Computed values

Q: What does r2SCAN give for Ni6Bi4O19 in I23, no. 197?
A: The volume is 10.7 Å³ per atom.